First-principles data

When As substituting for Si at the Σ3 (112)[1-10] symmetric tilt grain boundary in diamond-cubic Si (substituting on the most open Si site, charge +1, one solute atom per 1.45 nm²) is calculated with DFT-r2SCAN (remark: not checked against measurements; no finite-size charge correction), the E_seg relative to a substitutional site in bulk Si (negative if bound) is 0.08 eV.